Q: What does r2SCAN+rVV10 give for antipolar orthorhombic (Pbca) Hf0.5Zr0.5O2 with Mg on 6.25% of the cation sites and compensating vacancies on 3.12% of the O sites (clamped to the polar phase's (111) plane at +2% biaxial strain, in its own lowest orientation, one quasi-random Hf15Zr15Mg2O62 cell)?
A: The volume per cation site is 33.98 Å³ and the mean in-plane stress (positive if tensile) is 6.6 GPa.

Q: What does r2SCAN on HSE06 geometries give for As on In's site in zinc-blende InP (F-43m) (charge +1, spin 1/2, about Td symmetry, nucleus: In with 4 P at 2.55 to 2.56 Å, 6.47 Å from the atom with the most spin, mean of 12 alike)?
A: The net spin on the atom (in its Voronoi cell) is 0.000 electrons.

Task: estimate the r2SCAN molecular dynamics result for one impact of a neutral 25 eV Br atom on Br/Si(100)-(2×1) (two Br per dimer, one on each atom) (incident along the normal, on a line that passes 0.93 Å from Br 2.1 Å above the top and 0.70 Å from Si at the top, slab at 0 K) (remark: one trajectory, not a mean).
Answer: kinetic energy of the atoms that stay (at the run's end, after 674 fs) 7.36 eV, gain in potential energy (at the run's end, after 674 fs) 7.43 eV and energy carried off by the damping that stands for the surrounding solid (at the run's end, after 674 fs) 9.97 eV

Q: What does r2SCAN-D4//ωB97X-D3(BJ) give for the product complex of the gas-phase abstraction Cu(hfac)(cod) + OH → Cu(cyclo[CH2CH2CHCHCH2CHCHCH])(hfac) + H2O (doublet; cod: 1,5-cyclooctadiene, hfac: hexafluoroacetylacetonate) (remark: not checked against measurements)?
A: The enthalpy at 298 K relative to the separated reactants is -168.8 kJ/mol.

Q: What does transition-state theory on HSE06-D3(BJ)//r2SCAN+rVV10 give for the reaction Te (adatom) + P (top layer) → Te (top layer) + P (adatom) (an adatom's exchange into the top layer) on clean GaP (110) (1.25 nm² cell) (remark: not checked against measurements)?
A: The log10 of the rate constant of crossing the barrier in s⁻¹ (400 °C) is 4.8, the log10 of the rate constant of crossing the barrier in s⁻¹ (550 °C) is 6.3 and the log10 of the rate constant of crossing the barrier in s⁻¹ (700 °C) is 7.3.

Q: What does HSE06 ΔSCF on r2SCAN geometries give for an O atom (of a hydroxyl; neighbours In at 2.21 Å (which has 6 O), In at 2.24 Å (5 O), In at 2.37 Å (6 O); H at 0.992 Å; 0.99 Å from the defect) at interstitial H (charge +1; as a hydroxyl; nearest metals Ga at 2.5 Å, In at 2.6 Å, In at 2.6 Å, In at 2.9 Å and In at 3.1 Å) in non-crystalline In–Ga–Zn oxide with [In]:[Ga]:[Zn] = 5:1:3 (remark: a learned potential made the glass; without the cell's charged background, about 0.2 eV higher per unit of positive charge)?
A: The core-level O 1s binding-energy shift (relative to its element's mean in the defect-free film) is 1.42 eV.

Task: estimate the r2SCAN+rVV10 result for one triplet O2 molecule in amorphous HfO2 (at one cell's bottleneck, in a ring of 4 Hf and 4 O atoms, centred 1.73 Å from the nearest atom of the undisturbed glass, closest contact O to O 2.17 Å, at the transition state) (remark: a learned potential made the glass; bonds of the glass change; the search can miss sites where the gas takes an electron or reacts; for the intact gas, which may also react with the glass; the gas is partly an ion, which semilocal DFT favours; some of the gas's spin passes to the glass; a lower path may be missing; the top is approximate, as no saddle converged).
Answer: Bader charge of the molecule -0.54 e, share of the free molecule's spin that stays on it 0.69, bond length in the molecule 1.312 Å, largest displacement of an atom of the glass 0.98 Å, strain energy of the glass 1.41 eV and strain energy that stays once the gas is removed 0.24 eV

Q: What does r2SCAN meta-GGA give for Al on Zn's site in MgZn3Se4 (P-43m) (an ordered alloy)?
A: The Bader charge of the Al atom (defect charge +1) is 2.25 e.

Q: What does HSEsol give for a F–F defect pair (F(i)–F(i)) in cubic CaF2 (in its lowest form at each charge) (remark: the spin is unsure; not checked against measurements)?
A: The transition level above valence band (+1/0) is 1.01 eV, the pressure coefficient of the transition level's height above the valence band (+1/0) is -23 meV/GPa and the pressure coefficient of the transition level's depth below the conduction band (+1/0) is 92 meV/GPa.

Task: estimate the r2SCAN+rVV10 result for the reaction Si-O + HCl → Si-Cl + H-O of one molecule with one Si-O bond in a-SiOCN containing 11 at.% H (Si40O40N18C10H14 cell) (lowest found in a search over such bonds) (remark: barely checked against measurements; the glass is a bond-switching model; probably about 0.2 eV too low, to judge by coupled cluster on molecules).
Answer: transition-state energy (relative to the free gas and the empty glass) 0.35 eV

Task: estimate the r2SCAN meta-GGA result for the fcc Cu Σ5(210)[001] symmetric tilt grain boundary with substitutional P (one P atom per 0.14 nm² of boundary, pulled along its normal at 0 K with the lateral lattice held, 30-site bicrystal 3.6 Å across at its narrowest with boundaries 12 Å apart, strain counted from the clean bicrystal's length, tension positive).
Answer: normal stress (at 12% strain) 13.1 GPa, normal stress (at 15% strain) 11.8 GPa and normal stress (at 18% strain) 13.4 GPa

Q: What does HSE06 on r2SCAN+rVV10 geometries give for monoclinic (P21/c) ZrO2 with Se on 3.12% of the anion sites (stress-free, Zr32O62Se2 cell) (remark: not checked against measurements)?
A: The energy relative to the polar Pca21 phase is -69.6 meV per formula unit.

Task: estimate the r2SCAN+rVV10//rev-vdW-DF2 result for the reaction SiHCl3* → SiCl3* + H* on Si-terminated IrSi(011) (axes b < a < c) precovered with 2.5 CH2CHCH2 per nm² (1.57 nm² cell) (remark: the same calculation in rev-vdW-DF2 missed its lab check on clean surfaces' barriers; the saddle has no imaginary mode on a rigid slab).
Answer: activation barrier from the adsorbed reactant 0.94 eV, energy of the transition state relative to the gas-phase reactant 0.52 eV and energy of the transition state less that on the clean surface, both relative to the gas 1.05 eV

Task: estimate the ωB97M-V//ωB97X-D3(BJ) result for the gas-phase dissociation BMe2(NiPr2) → BMe(NiPr2) + CH3 (remark: not checked against measurements).
Answer: bond dissociation energy at 0 K 4.31 eV

Q: What does r2SCAN+rVV10 give for the reaction InMe3 → InMe2* + Me* (dissociative adsorption) on bare Cu2O(111) (1.24 nm² cell) (remark: not checked against measurements; the reference surface relaxed to a lower form; the surface rearranged as it relaxed)?
A: The reaction energy (from the separated reactants to the product) is -1.95 eV.

Task: estimate the HSE06 hybrid DFT result for a C–Ca defect pair (CO–CaAl) in α-Al2O3 (R-3c, #167) (charge -1, spin 1, about C1 symmetry, nucleus: O with 4 Al at 1.85 to 2.01 Å, 2.63 Å from the atom with the most spin).
Answer: isotropic ¹⁷O hyperfine coupling a -12.4 MHz, axial ¹⁷O hyperfine coupling b (A∥ = a + 2b) -4.06 MHz, quadrupole coupling eQVzz/h of ¹⁷O 2.67 MHz, field-gradient asymmetry η 0.35, net spin on the atom (in its Voronoi cell) 0.048 electrons and net s spin on the atom (in its PAW sphere) 0.003 electrons

Task: estimate the r2SCAN molecular dynamics result for the C recoil in SiC (P6_3mc, #186) (4H polytype, on one of the polytype's inequivalent sites, bonded to 4 Si, 192-atom cell at 0 K, kicked about 3° off [0001], 68° from pointing at a bonded neighbour, on a line that passes 0.2 Å from the Si atom 3.1 Å ahead, one trajectory after a recoil of 97.2 eV).
Answer: number of vacant C sites left 1, number of vacant Si sites left 0.00, number of atoms left out of place (interstitial, shifted or on another element's site) 3, number of atoms that took a like atom's site 1 and final distance of the struck atom from its site 3.0 Å

Task: estimate the PBEsol on HSE06 geometries result for K replacing Ga (KGa) in β-Ga2O3 (C2/m, #12) (charge +2, spin 2, on the Ga site with 4 O at a mean 1.84 Å, about C1 symmetry, nucleus: Ga with 6 O at 1.87 to 2.10 Å, 5.26 Å from the atom with the most spin) (remark: a lower, rearranged state exists; the ground state is unsure).
Answer: quadrupole coupling eQVzz/h of ⁶⁹Ga -21.5 MHz and net spin on the atom (in its Voronoi cell) -0.004 electrons

Q: What does ωB97X-D3(BJ) give for the gas-phase protolysis SiH(N(CH3)2)3 + HCOOH → Si(N(CH3)2)3(OCHO) + H2?
A: The Si-O distance (new bond in the first product) is 1.71 Å, the Si-O Mayer bond order (new bond in the first product) is 1.01, the Hirshfeld charge on the Si in the first product is 0.50 e, the H-H distance (new bond in the second product) is 0.76 Å and the H-H Mayer bond order (new bond in the second product) is 1.00.

Q: What does DFT-LDA give for polar orthorhombic (Pca21) ZrO2 with Sr on 6.25% of the cation sites and Nb on 12.5% of the cation sites (stress-free, one quasi-random Zr26Nb4Sr2O64 cell) (remark: not checked against measurements)?
A: The theoretical band gap (counting any defect levels) is 3.06 eV.

Task: estimate the harmonic transition-state theory on r2SCAN+rVV10//rev-vdW-DF2 result for the surface reaction cyclo[CH2CH2CHCHCH](ads) → CpH(ads) + H(ads) on Al/Ru-terminated RuAl(110) (remark: the same calculation in rev-vdW-DF2 missed its lab check on barriers; the slab's lower magnetic state isn't used).
Answer: log10 of the forward rate constant in s⁻¹ (200 °C) 12.6, log10 of the forward rate constant in s⁻¹ (300 °C) 12.7, log10 of the forward rate constant in s⁻¹ (400 °C) 12.7 and log10 of the backward rate constant in s⁻¹ (300 °C, per site at unit coverages) 7.3

Task: estimate the RPBE result for diffusion of the pair of substitutional Cl and a vacancy on Si sites along the Σ11 (113)[1-10] symmetric tilt grain boundary in fluorite NiSi2 (remark: not checked against measurements).
Answer: segregation energy from the same defect in bulk NiSi2 (negative if bound) -1.09 eV

Task: estimate the HSE06 hybrid DFT result for an Al–O defect pair (Al(Zn)–O(i)) in InGaZnO4 (P2/m, #10) (with its cations ordered, net spin 0 μB at charge +1 and 1 μB at charge 0, in a metastable form at charge +1) (remark: one charge is never the lowest (negative U)).
Answer: transition level above valence band (+1/0) 2.02 eV and transition level below conduction band (+1/0) 1.00 eV

Q: What does LAK ΔSCF on r2SCAN geometries give for an O atom (neighbours Ga at 1.85 Å (which has 4 O), Ga at 1.90 Å (4 O), Zn at 1.94 Å (4 O); 2.88 Å from the defect) at an O vacancy (charge +2; the missing O was bonded to 1 Ga and 3 Zn; nearest metals Zn at 2.1 Å, Ga at 2.3 Å, Zn at 2.5 Å, Zn at 2.7 Å and Zn at 2.9 Å) in amorphous Ga-Zn oxide (Ga:Zn = 1:2) (remark: not checked against measurements; a learned potential made the glass; includes a lasting rearrangement of the glass; without the cell's charged background, about 0.2 eV higher per unit of positive charge)?
A: The core-level O 1s binding-energy shift (relative to its element's mean in the defect-free film) is 0.86 eV.